[DFT-LDA] tetragonal Cs2AgTlCl2F4 (I4/mmm) (remark: doubtful: it includes the strain energy of another functional's geometry): excess enthalpy over a mechanical mixture of Fm-3m Cs2AgTlF6 and Fm-3m Cs2AgTlCl6 = 58.35 meV/atom
[SevenNet-l3i5+D3(BJ) (machine-learned potential)] tetragonal Cs2AgTlCl5F (I4mm) (remark: doubtful: the cell and its end members may not have kept one structure): excess enthalpy over a mechanical mixture of Fm-3m Cs2AgTlF6 and Fm-3m Cs2AgTlCl6 = 18.43 meV/atom